Simulation summary

Q: What does PBEsol give for LaSb2 in Cmcm ((001) biaxial strain, ε = +1%)?
A: The longest La bond length in the first coordination shell is 3.695 angstrom and the (001) out-of-plane strain is -0.944 %.

Task: estimate the PBE result for Ti4Co7Ge6 in Im-3m (at 3 GPa).
Answer: cell volume per atom 13 Å³/atom

Task: estimate the PET-MAD-S 1.6 (machine-learned potential) result for Sn2Cu3Ag3 in Pmm2.
Answer: cell volume per atom 17 Å³/atom

Task: estimate the r2SCAN result for W2Mo3 in Fmmm.
Answer: DOS within ~0.2 eV of EF 0.488 states/eV per atom